| Compound | Space group | System | Theory | Volume [Å³/atom] |
|---|---|---|---|---|
| AgTiSnS4 | Imma | -1% uniaxial strain along [001] | PET-OMAD-S (machine-learned potential) | 20.6 |
| K2TiN2 | P-3m1 | -2.4% biaxial strain in the (0001) plane | GGA-PBEsol | 17.2 |